DFT results

Compound & Space group & System & measured & Theory & Result \\
\hline
SrAl$_{2}$S$_{4}$ & Cccm & Sn substitutional on Al (SnAl), 1 in 12 & - & HSE06 & calculated widest gap in the density of states around E$_{F}$ 2.075 eV; calculated energy separation between the highest filled and lowest empty states 0.889 eV; total spin magnetic moment of the cell 1 μB; maximum spin magnetic moment on a single atom 0.198 μB \\
CdHg$_{3}$Zn$_{2}$S$_{6}$ & P3m1 & Mg substitutional on Zn (MgZn) (site 2 of 2), 1 in 6 & - & HSE06 & calculated widest gap in the density of states around E$_{F}$ 1.240 eV; calculated energy separation between the highest filled and lowest empty states 1.240 eV \\
α-Ga$_{2}$O$_{3}$ & - & Hf substitutional on Ga (HfGa), 25% Hf & undoped Ga2O3 (α, corundum, R-3c): band gap 5.1 eV & vdW-DF-C09 & calculated widest gap in the density of states around E$_{F}$ 2.142 eV; calculated energy separation between the highest filled and lowest empty states 0.000 eV \\
Pb$_{5}$SnS$_{3}$Se$_{3}$ & Pm & neutral Sn on the Se site (SnSe) (site 3 of 3), 24-atom cell & - & r2SCAN & calculated widest gap in the density of states around E$_{F}$ 0.299 eV; calculated energy separation between the highest filled and lowest empty states 0.299 eV \\
BaScCuTe$_{3}$ & Cmcm & Na substitutional on Ba (NaBa), 1 in 6 & - & HSE06 & calculated widest gap in the density of states around E$_{F}$ 0.875 eV; calculated energy separation between the highest filled and lowest empty states 0.000 eV \\
ZB InP & - & Ta substitutional on In (TaIn), 1 in 16 & undoped InP (zinc blende, F-43m): band gap 1.34 eV (300 K) & MS-B86bl & calculated widest gap in the density of states around E$_{F}$ 1.012 eV; calculated energy separation between the highest filled and lowest empty states 0.021 eV \\
Ba$_{2}$CuF$_{6}$ & Cmce & - & - & BLYP & calculated widest gap in the density of states around E$_{F}$ 3.650 eV; calculated energy separation between the highest filled and lowest empty states 0.938 eV \\
InGa$_{2}$AlAs$_{4}$ & Pm & Hg substitutional on Ga (HgGa) (site 2 of 2), 1 in 8 & - & r2SCAN & calculated widest gap in the density of states around E$_{F}$ 0.479 eV; calculated energy separation between the highest filled and lowest empty states 0.000 eV \\